DFT results

DFT-PBE predicts that Ge2Ga2Te5 in P-3m1, #164 has a near-Fermi-level density of states (DOS, window half-width ≈ 0.2 eV) of 0.425 states/eV per atom.
DFT-r2SCAN gives the zirconium niobium oxide ZrNbO4 in P4/mmm, #123 ([110]–[001] shear strain: +1.12%) a near-Fermi-level density of states (DOS, window half-width ≈ 0.2 eV) of 0.736 states/eV per atom.
DFT-r2SCAN predicts that intermetallic Ag2CuIn in P-6m2, #187 (P = 4 GPa) (remark: doubtful) has a near-Fermi-level density of states (DOS, window half-width ≈ 0.2 eV) of 0.222 states/eV per atom.
DFT-PBEsol predicts that the lanthanum silicide La3Si2 in P4/mbm, #127 ((001) in-plane biaxial strain of -2.4%) has a near-Fermi-level density of states (DOS, window half-width ≈ 0.2 eV) of 1.110 states/eV per atom.
DFT-PBEsol gives ordered Nb0.5Ta0.5O2 in Cmmm, #65 (P = 2 GPa) a near-Fermi-level density of states (DOS, window half-width ≈ 0.2 eV) of 0.498 states/eV per atom.
DFT-PBE gives the manganese germanide Mn3Ge in Pm-3m, #221 a near-Fermi-level density of states (DOS, window half-width ≈ 0.2 eV) of 1.079 states/eV per atom, a spin polarization P close to the Fermi level of 61.17 % and a largest local spin magnetic moment μ_spin of 1.683 μB. When Mn3Ge (D0_19, P63/mmc) is measured, the ordered moment is 2.4 μB (for Mn, 77 K, composition Mn3.4Ge).
DFT-PBE predicts that HfRuNbN3 in Imm2 (at 16 GPa) has a near-Fermi-level density of states (DOS, window half-width ≈ 0.2 eV) of 0.309 states/eV per atom.
GFN1-xTB (tight binding) predicts that Ge3C in P3m1, #156 ((10-10) in-plane biaxial strain of -1.2%) has a near-Fermi-level density of states (DOS, window half-width ≈ 0.2 eV) of 0.083 states/eV per atom, a strain energy of 2.588 meV/atom and a half-trace of the in-plane stress tensor (compression negative) of -1.766 GPa.
DFT-PBEsol gives L21 ZnNi2Ge a near-Fermi-level density of states (DOS, window half-width ≈ 0.2 eV) of 0.475 states/eV per atom, a Fermi velocity averaged over the Fermi surface of 6.385 10⁵ m/s, a VRH shear modulus G of 40.57 GPa, a Hill Young's modulus EH of 113.0 GPa, an elastic constant C11 of 192.1 GPa and an elastic constant C12 of 166.6 GPa.
DFT-PBE predicts that intermetallic MnFeNi2 in I-4m2, #119 has a near-Fermi-level density of states (DOS, window half-width ≈ 0.2 eV) of 0.756 states/eV per atom, a Fermi velocity averaged over the Fermi surface of 2.911 10⁵ m/s, a spin polarization P close to the Fermi level of -33.52 % and a largest local spin magnetic moment μ_spin of 3.254 μB.
DFT-PBE predicts that TiTaSi4 in F222 has a near-Fermi-level density of states (DOS, window half-width ≈ 0.2 eV) of 0.247 states/eV per atom.
DFT-PBEsol predicts that layered perovskite MoSr2O4 ((100) in-plane biaxial strain of +0.8%) has a near-Fermi-level density of states (DOS, window half-width ≈ 0.2 eV) of 0.353 states/eV per atom, a strain energy of 1.715 meV/atom and a half-trace of the in-plane stress tensor (compression negative) of 2.501 GPa.
DFT-PBE gives WPI in P-6m2, #187 (P = 4 GPa) a near-Fermi-level density of states (DOS, window half-width ≈ 0.2 eV) of 0.464 states/eV per atom.
DFT-r2SCAN gives Si2CGe in P3m1 a near-Fermi-level density of states (DOS, window half-width ≈ 0.2 eV) of 0.229 states/eV per atom.
DFT-r2SCAN gives intermetallic RhMg in Pm-3m, #221 (lattice fixed to that of RhAl) a near-Fermi-level density of states (DOS, window half-width ≈ 0.2 eV) of 0.418 states/eV per atom, a VRH shear modulus G of 90.53 GPa, a Hill Young's modulus EH of 237.1 GPa, an elastic constant C11 of 299.3 GPa, an elastic constant C12 of 161.9 GPa and an elastic constant C44 of 108.9 GPa.
DFT-PBEsol gives intermetallic Co4Pt3Pd in Pmmm, #47 (P = 16 GPa) a near-Fermi-level density of states (DOS, window half-width ≈ 0.2 eV) of 1.059 states/eV per atom, a spin polarization P close to the Fermi level of -56.88 % and a largest local spin magnetic moment μ_spin of 1.733 μB.
DFT-PBE predicts that cubic perovskite NbBaO3 in Pm-3m, #221 ((001) in-plane biaxial strain of -1%) has a near-Fermi-level density of states (DOS, window half-width ≈ 0.2 eV) of 0.251 states/eV per atom, a strain energy of 3.201 meV/atom and a half-trace of the in-plane stress tensor (compression negative) of -3.860 GPa.
DFT-PBEsol predicts that Mg2Pb in Fm-3m (+2% uniaxial strain along [110]) has a near-Fermi-level density of states (DOS, window half-width ≈ 0.2 eV) of 0.106 states/eV per atom, a strain energy of 1.693 meV/atom and a uniaxial tensile stress (negative in compression) of 1.065 GPa.
DFT (LDA) predicts that intermetallic FeIrPtNi in P2/m, #10 (lattice fixed to that of FeCoPtNi) has a near-Fermi-level density of states (DOS, window half-width ≈ 0.2 eV) of 1.281 states/eV per atom, a Fermi velocity averaged over the Fermi surface of 3.170 10⁵ m/s, a spin polarization P close to the Fermi level of -6.14 % and a largest local spin magnetic moment μ_spin of 2.041 μB.
vdW-DF2 gives PtTi3SiGe3 in Pm (on the lattice of PtNi3SiGe3) a near-Fermi-level density of states (DOS, window half-width ≈ 0.2 eV) of 0.783 states/eV per atom.
rev-vdW-DF2 predicts that MoHfS2Te2 in P3m1, #156 has a near-Fermi-level density of states (DOS, window half-width ≈ 0.2 eV) of 0.413 states/eV per atom.
DFT-PBE gives the bismuth iron oxide BiFeO3 in R3c, #161 (without spin polarization) a near-Fermi-level density of states (DOS, window half-width ≈ 0.2 eV) of 1.006 states/eV per atom.
DFT (LDA) predicts that the chromium selenide CrSe2 in P-3m1, #164 has a near-Fermi-level density of states (DOS, window half-width ≈ 0.2 eV) of 0.599 states/eV per atom, a Fermi velocity averaged over the Fermi surface of 3.534 10⁵ m/s, a spin polarization P close to the Fermi level of 70.83 % and a largest local spin magnetic moment μ_spin of 2.168 μB.
DFT-PBE predicts that δ′-NbN in P63/mmc, #194 has a near-Fermi-level density of states (DOS, window half-width ≈ 0.2 eV) of 0.205 states/eV per atom, a Fermi velocity averaged over the Fermi surface of 4.495 10⁵ m/s and a relative energy E_rel vs. the WC-type polymorph of 22.13 meV/atom.
DFT-PBE gives B2 RhAl in Pm-3m (at 2.5 GPa) a near-Fermi-level density of states (DOS, window half-width ≈ 0.2 eV) of 0.277 states/eV per atom and a Fermi velocity averaged over the Fermi surface of 5.562 10⁵ m/s.
WC gives intermetallic NbNiAl2 in I-4m2, #119 (uniaxial [100] strain of -1%) a near-Fermi-level density of states (DOS, window half-width ≈ 0.2 eV) of 0.866 states/eV per atom and a Fermi velocity averaged over the Fermi surface of 2.863 10⁵ m/s.
BLYP predicts that the lithium chromium sulfide Li3CrS4 in P-43m, #215 has a near-Fermi-level density of states (DOS, window half-width ≈ 0.2 eV) of 0.501 states/eV per atom, a spin polarization P close to the Fermi level of 100 %, a VRH shear modulus G of 5.97 GPa, a Hill Young's modulus EH of 15.19 GPa, an elastic constant C11 of 27.77 GPa and an elastic constant C12 of 2.81 GPa.
optB88-vdW predicts that Ni3IrGe2Si2 in I4mm (-3% uniaxial strain along [110]) has a near-Fermi-level density of states (DOS, window half-width ≈ 0.2 eV) of 0.223 states/eV per atom.
DFT-PBEsol gives Co3Pd3Si2Ge in Pm, #6 ([001]–[010] shear strain: +2.25%) a near-Fermi-level density of states (DOS, window half-width ≈ 0.2 eV) of 0.800 states/eV per atom, a spin polarization P close to the Fermi level of -44.93 %, a largest local spin magnetic moment μ_spin of 1.053 μB, a strain energy of 1.629 meV/atom and a shear stress σs of 1.808 GPa.
RPBE gives TiRuNiPt in P4mm a near-Fermi-level density of states (DOS, window half-width ≈ 0.2 eV) of 1.068 states/eV per atom and a Fermi velocity averaged over the Fermi surface of 2.142 10⁵ m/s.
DFT-PBEsol gives the titanium chromium niobium nitride TiCrNb2N4 in P3m1, #156 (P = 2.5 GPa) a near-Fermi-level density of states (DOS, window half-width ≈ 0.2 eV) of 0.453 states/eV per atom, a spin polarization P close to the Fermi level of -3.19 % and a largest local spin magnetic moment μ_spin of 1.736 μB.
AM05 predicts that rock-salt HfC (uniaxial [001] strain of +1.5%) has a near-Fermi-level density of states (DOS, window half-width ≈ 0.2 eV) of 0.145 states/eV per atom, a strain energy of 4.168 meV/atom and a uniaxial tensile stress (negative in compression) of 7.075 GPa.